{"formula": "amorphous indium gallium zinc oxide with an atomic ratio of In:Ga:Zn = 2:1:3", "case": "O atom (bonded to 2 In, 1 Ga and 1 Zn; to 1 In, 1 Ga and 1 Zn without the defect; 3.48 Å from the defect) at interstitial H (charge +1; as a hydroxyl; nearest metals Ga at 2.2 Å, Zn at 2.4 Å, Zn at 2.6 Å, Ga at 2.9 Å and In at 2.9 Å)", "xc": "HSE06 on r²SCAN geometries", "remark": "such values missed their lab check; a learned potential made the glass", "¹⁷O quadrupolar coupling constant C_Q [MHz]": -4.11}
{"formula": "clean Si(001)-2×1, with its top layer of As", "case": "neutral Al atom on Si's site, 2.36 nm² cell", "xc": "rev-vdW-DF2//r²SCAN+rVV10", "remark": "r2SCAN+rVV10 missed its lab check", "segregation energy to the 2nd atomic layer from the 9th (negative = energetically favored) [eV]": -0.58, "E(layer 3, between dimer rows) − E(layer 9) [eV]": -0.31, "segregation energy from the ninth to the fourth atomic layer (between the dimer rows), negative if favourable [eV]": -0.15, "ΔE_seg (L9 → L4, sub-dimer-row site), <0 favourable [eV]": 0.19, "segregation energy from layer 9 to layer 6, negative if favorable [eV]": -0.01}
{"formula": "c-boron arsenide", "case": "boron-site scandium, charge 0, atom: As with 3 B at 2.10 Å and 1 Sc at 2.91 Å, 1.9 Å from the defect", "xc": "PBEsol ΔSCF on r²SCAN geometries", "remark": "such values missed their lab check; one k-point can split like atoms by about 0.3 eV", "binding-energy shift of the As 3d photoemission peak from its position in the defect-free material [eV]": -0.83}
{"formula": "a-GaZnO (Ga:Zn = 5:1)", "case": "O atom (bonded to 2 Ga and 1 Zn; 2.49 Å from the defect) at an O vacancy holding two H (charge 0; as two H on metals; the missing O was bonded to 3 Ga; nearest metals Ga at 1.7 Å, Ga at 1.9 Å, Ga at 2.3 Å, Ga at 3.3 Å and Ga at 3.4 Å)", "xc": "HSE06 on r²SCAN geometries", "remark": "such values missed their lab check; a learned potential made the glass", "¹⁷O quadrupolar coupling constant C_Q [MHz]": 6.25}
{"formula": "zirconium dioxide", "sg": "P4₂/nmc", "case": "zirconium-site lithium", "xc": "r2SCAN", "remark": "this charge state isn't settled", "Bader charge of the Li atom in charge state +3 [e]": 0.90, "Bader charge of the Li atom in charge state 0 [e]": 0.91}
{"formula": "anatase TiO2", "sg": "I41/amd", "case": "Fe on Ti's site, net spin 3 μB at charge +1 and 4 μB at charge 0", "xc": "HSE06", "remark": "the same atoms are lower as another defect; the host itself traps this carrier about as well", "charge-state transition level (+1/0) referenced to the VBM [eV]": 0.90, "charge-state transition level (+1/0) under the CBM [eV]": 2.78}
{"formula": "substrate-free alpha-Ga₂O₃ film (R-3c corundum) with (10-10) orientation and 10 layers of cations", "case": "indexed on a 5.0 × 5.0 × 13.4 Å cell, with 3 H2O taken up on each face per 67 Å² cell", "xc": "LDA on r²SCAN+rVV10 geometries", "remark": "the same calculation in r2SCAN+rVV10 missed its lab check", "γ_surf (mean of both faces, relative to the crystal and free H2O at 0 K) [J/m^2]": 0.4, "energy of adsorption on the initially bare film, per H₂O (negative when energetically favoured) [eV]": -2.061}
{"formula": "amorphous phase of Zn₂SiO₄", "case": "reaction Zn-O + HCl → Zn-Cl + H-O of one molecule with one Zn-O bond, at one 3.36 Å bond picked for a low transition state, with the attacked Zn bonded to 3 O, and the leaving O to 1 Si and 2 Zn at angles of 64°, 113° and 139° to the bond", "xc": "PBE0-D3(BJ) on r²SCAN+rVV10 geometries", "remark": "a learned potential made the glass; the molecule falls apart with no barrier; the attacked bond doesn't fully break", "calculated band gap Eg of the simulation cell (Γ point, product) [eV]": 4.79}